{"formula": "orthorhombic HgCeCs₂Cl₆", "sg": "Pmmn", "xc": "r2SCAN+rVV10", "5p orbital population per Cs atom (occupied states)": 6.0, "band center ε_5p − E_VBM of occupied Cs states [eV]": -7.66, "5d orbital population per Ce atom (occupied states)": 2.0, "4f orbital population per Ce atom (occupied states)": 1.0, "band center ε_4f − E_VBM of occupied Ce states [eV]": -1.88, "5d orbital population per Hg atom (occupied states)": 10}
{"formula": "monoclinic CuFeP₂O₈", "sg": "P2₁/m", "xc": "r2SCAN+U", "EFG Vzz (Cu) [×10²¹ V/m²]": -16.8, "EFG asymmetry parameter η at the Cu site": 0.36, "magnitude of the Cu quadrupole coupling constant [MHz]": 89.4, "highest zero-field quadrupole resonance frequency of the Cu nuclei [MHz]": 45.6, "EFG Vzz (Fe) [×10²¹ V/m²]": 8.51, "EFG asymmetry parameter η at the Fe site": 0.08}
{"formula": "3R-molybdenum(IV) sulfide", "xc": "r2SCAN+rVV10 shifted to the HSE06 gap", "theoretical absorption edge offset above Eg [eV]": 0.72, "optical absorption edge at 10 μm⁻¹ (direct transitions only) [eV]": 2.15, "direct contribution to the absorption coefficient at 589 nm [per μm]": 0.00, "ideal solar cell efficiency for a 0.5 μm thick absorber with direct absorption only [%]": 11.8}
{"formula": "monoclinic Ga₂Ru₂Y₂C", "sg": "C2/m", "xc": "r²SCAN", "single-crystal elastic constant C44 [GPa]": 79.3, "single-crystal elastic constant C55 [GPa]": 58.0, "single-crystal elastic constant C66 [GPa]": 47.6, "single-crystal elastic constant C15 [GPa]": 24.9, "single-crystal elastic constant C25 [GPa]": 12.7, "single-crystal elastic constant C35 [GPa]": -11.8}
{"formula": "monoclinic CrPO₄F", "sg": "C2/c", "xc": "r2SCAN+U", "μ0M [T]": 0.29}
{"formula": "orthorhombic MnY₃S₆", "sg": "Cmc2₁", "xc": "r²SCAN", "single-crystal elastic constant C44 [GPa]": 22.5, "single-crystal elastic constant C55 [GPa]": 12.3, "single-crystal elastic constant C66 [GPa]": 14.6}
{"formula": "tetragonal Bi₂AuY", "sg": "P4/nmm", "xc": "r2SCAN+rVV10", "Bader volume averaged over Y sites [Å³]": 16.8, "Bader volume averaged over Au sites [Å³]": 24.0, "Bader volume averaged over Bi sites [Å³]": 30.9}
{"formula": "ZrIrPdZn", "sg": "I-4m2", "case": "193Ir Mössbauer spectrum", "xc": "r²SCAN", "isomeric shift of iridium referred to Ir metal [mm/s]": 0.51}
{"formula": "tetragonal Al₂ZnNi₅", "sg": "I4/mmm", "xc": "r²SCAN", "absorption cross section per particle volume (C_abs/V) for a small sphere immersed in water, 400 to 700 nm [μm²/μm³]": 23, "absorption cross section per particle volume (C_abs/V) for a small sphere immersed in water, 700 to 1350 nm [μm²/μm³]": 5.7}
{"formula": "monoclinic GaBa₆Br₅", "sg": "C2/m", "xc": "r2SCAN+rVV10", "V/N [Å3/atom]": 37.2}
{"formula": "rhombohedral MgCrTiP₃O₁₂", "sg": "R3c", "xc": "r2SCAN+U", "theoretical band gap [eV]": 2.48}
{"formula": "Mn7Ru6", "sg": "C2", "xc": "r²SCAN", "Bader volume averaged over Mn sites [Å³]": 10.6, "Bader volume averaged over Ru sites [Å³]": 16.3}
{"formula": "Sn3Te2I2", "sg": "C2/m", "xc": "r2SCAN+rVV10", "theoretical band gap [eV]": 0.78}
{"formula": "orthorhombic SbSF", "sg": "Pnma", "xc": "r2SCAN+rVV10", "electron density-of-states effective mass [mₑ]": 0.70, "conduction-band effective DOS at room temperature [per cm³]": 1.5e+19, "energy separation between the two lowest conduction bands [eV]": 0.02, "mh* [mₑ]": 1.4, "density of states effective mass of holes [mₑ]": 2.5, "valence-band effective DOS at room temperature [per cm³]": 9.7e+19}
{"formula": "TiSe", "sg": "Pnma", "xc": "r²SCAN", "maximum ρλ over the transport axes [×10⁻¹⁶ Ω m²]": 81.4}
{"formula": "monoclinic Zr₂ZnNaF₁₁", "sg": "C2/m", "xc": "r2SCAN shifted to the HSE06 gap", "n∞": 1.47, "electronic dielectric constant": 2.16, "589 nm refractive index": 1.48, "birefringence in the long-wavelength limit": 0.026, "optical birefringence at 589 nm": 0.028, "Abbe number": 81}
{"formula": "cubic RhScSb", "sg": "F4̄3m", "xc": "r²SCAN", "L*": 68, "CIELAB a*": 0.00, "b* value": -9, "CIELAB chroma": 9}
{"formula": "monoclinic Pd₂IrY₈", "sg": "C2/m", "xc": "r²SCAN", "theoretical band gap with SOC [eV]": 0.00}
{"formula": "orthorhombic AuLa₂O₄", "sg": "Cmce", "xc": "r²SCAN", "Bader volume averaged over La sites [Å³]": 18.4, "Bader volume averaged over Au sites [Å³]": 20.4, "Bader volume averaged over O sites [Å³]": 13.2}
{"formula": "tetragonal MgSr₂Ba", "sg": "P4mm", "xc": "r²SCAN", "magnitude of the Mg quadrupole coupling constant [MHz]": 0.982, "highest zero-field quadrupole resonance frequency of the Mg nuclei [MHz]": 0.295}
{"formula": "monoclinic CrNa₂Sb₂S₆", "sg": "C2/m", "xc": "r²SCAN", "density of states at the Fermi level [per eV per atom]": 0.30}
{"formula": "La4Bi2SbP", "sg": "P2/m", "xc": "r2SCAN+rVV10", "real part of the relative permittivity at 633 nm": 8.0, "ε2 at 633 nm": 7.7}
{"formula": "monoclinic Ga₂Pd₃Mg₂", "sg": "C2/m", "xc": "r²SCAN", "real part of the relative permittivity at 633 nm": -14, "ε2 at 633 nm": 13}
{"formula": "MgMn2F6", "sg": "R-3", "xc": "r2SCAN+U", "in-plane (ab) electron effective mass [mₑ]": 0.59, "electron effective mass along c [mₑ]": 0.60}